DFT results

Crystal	Space group	Functional	Bulk modulus [GPa]
tetragonal FePd2Au	P4/mmm, #123	DFT-r2SCAN	177
orthorhombic Mg2Cd3S5	Cmc21, #36	r2SCAN+rVV10	62